{"compound": "V-Al compound V₇Al₄₅", "space_group": "C2/m", "system": "(201̄)-oriented surface, Al-terminated, with 4 Al beneath and, on the other side, terminated by 4 Al, with Al beneath", "method": "DFT-r2SCAN", "mean surface excess energy per unit area [J/m2]": 1.33, "isotropic part of the mean tensile surface stress [N/m]": 2.4}